DFT results

| crystal | space group | case | theory | remark | result |
|---|---|---|---|---|---|
| chalcopyrite AlAgS2 | - | under +4.5% shear between [110] and [001] | GGA-PBEsol | - | directional harmonic mean hole mass ⟨1/m_h*⟩⁻¹ 0.696 m0; total energy per atom referenced to zero strain 3.356 meV per atom; shear stress τ 1.168 GPa |
| C2N2S2Se | #62 | +3.6% isotropic strain within the (001) plane | rVV10 | - | directional harmonic mean hole mass ⟨1/m_h*⟩⁻¹ 2.678 m0; total energy per atom referenced to zero strain 3.063 meV per atom; half-trace of the in-plane stress tensor (compression negative) 0.696 GPa |
| ZnBa3O4 | #167 | - | SG4 | - | directional harmonic mean hole mass ⟨1/m_h*⟩⁻¹ 0.993 m0 |
| AgSc2AsSe2 | I-4m2 | - | GGA-PBEsol | - | directional harmonic mean hole mass ⟨1/m_h*⟩⁻¹ 0.857 m0; Voigt–Reuss–Hill shear modulus 6.48 GPa; E_VRH 18.72 GPa; c11 73.65 GPa; c12 52.50 GPa |
| ScGeBiTe4 | - | 2D form, biaxial in-plane strain ε = +0.5% | r²SCAN | - | directional harmonic mean hole mass ⟨1/m_h*⟩⁻¹ 0.462 m0; total energy per atom referenced to zero strain 0.303 meV per atom; avg. in-plane σ_2D (tension > 0) 0.566 N/m |
| AuLi3I4 | #38 | constrained to the Li3AgI4 lattice | rev-vdW-DF2 | - | directional harmonic mean hole mass ⟨1/m_h*⟩⁻¹ 0.695 m0 |
| AlMg2NaSeS3 | #8 | +2% isotropic strain within the (010) plane | GLLB-SC | doubtful | directional harmonic mean hole mass ⟨1/m_h*⟩⁻¹ 2.108 m0 |
| ordered K0.6Na0.4Br | #139 | constrained to the K3In2Br5 lattice | MS0 | - | directional harmonic mean hole mass ⟨1/m_h*⟩⁻¹ 1.855 m0 |
| Zn3Cd2MgTe6 | #8 | -2.25% isotropic strain within the (010) plane | r²SCAN | - | directional harmonic mean hole mass ⟨1/m_h*⟩⁻¹ 0.283 m0; total energy per atom referenced to zero strain 8.259 meV per atom; half-trace of the in-plane stress tensor (compression negative) -1.792 GPa |
| CH7Ga3O | #2 | - | MGGAC | doubtful | directional harmonic mean hole mass ⟨1/m_h*⟩⁻¹ 1.126 m0 |
| ordered PbS0.4Se0.2Te0.4 | #107 | - | r²SCAN | - | directional harmonic mean hole mass ⟨1/m_h*⟩⁻¹ 0.246 m0 |
| C18H10S4 | P-1 | at 4 GPa | r2SCAN+rVV10 | - | directional harmonic mean hole mass ⟨1/m_h*⟩⁻¹ 0.801 m0 |
| Zn2HfSiO6 | R3 | - | GGA-PBEsol | doubtful | directional harmonic mean hole mass ⟨1/m_h*⟩⁻¹ 3.864 m0 |
| Xe | #225 | at a pressure of 2 GPa | r2SCAN+D3(BJ) | - | directional harmonic mean hole mass ⟨1/m_h*⟩⁻¹ 0.963 m0 |
| Ba2Ag2ZnO2Te2 | I4/mmm | - | TASK | - | directional harmonic mean hole mass ⟨1/m_h*⟩⁻¹ 0.422 m0 |
| NbKN2 | #227 | - | r²SCAN | doubtful | directional harmonic mean hole mass ⟨1/m_h*⟩⁻¹ 0.524 m0 |
| Y4SiO8 | C2/m | at 3 GPa | mBJ | doubtful | directional harmonic mean hole mass ⟨1/m_h*⟩⁻¹ 6.668 m0 |
| zinc-blende BeS | #216 | -0.75% isotropic strain within the (111) plane | GGA-PBEsol | - | directional harmonic mean hole mass ⟨1/m_h*⟩⁻¹ 0.457 m0; total energy per atom referenced to zero strain 1.209 meV per atom; half-trace of the in-plane stress tensor (compression negative) -1.787 GPa |
| ZnPb5Se6 | #12 | +3% axial strain along [001] at fixed cross-section | GGA-PBEsol | doubtful | directional harmonic mean hole mass ⟨1/m_h*⟩⁻¹ 0.245 m0 |
| TiCu2Rb2S4 | #132 | +1% isotropic strain within the (001) plane | GGA-PBEsol | doubtful | directional harmonic mean hole mass ⟨1/m_h*⟩⁻¹ 2.167 m0 |
| BaBiLiSSe2 | Cmcm | - | GGA-PBEsol | - | directional harmonic mean hole mass ⟨1/m_h*⟩⁻¹ 0.332 m0 |
| HfBaSb2O8 | #12 | -1.5% isotropic strain within the (001) plane | LMBJ | doubtful | directional harmonic mean hole mass ⟨1/m_h*⟩⁻¹ 5.138 m0 |
| Ca2SiS4 | P21/m | - | r²SCAN | - | directional harmonic mean hole mass ⟨1/m_h*⟩⁻¹ 0.787 m0 |
| CdSr2H6 | #164 | - | GGA-PBEsol | - | directional harmonic mean hole mass ⟨1/m_h*⟩⁻¹ 0.353 m0; Voigt–Reuss–Hill shear modulus 35.92 GPa; E_VRH 87.30 GPa; c11 96.35 GPa; c12 28.10 GPa |